DFT-HSE06 gives TaCuLi2Te2S2 in Cmm2 a calculated energy gap of 2.46 eV.
DFT-HSE06 predicts that AlVO4 (aluminium vanadate) in Cmcm has a calculated energy gap of 4.74 eV.
DFT-HSE06 predicts that Pt2PbS3 in P41212 has a calculated energy gap of 1.99 eV.
DFT-HSE06 gives Ca4LuO(BO3)3 (lutetium calcium oxyborate) in Cm a calculated energy gap of 6.25 eV.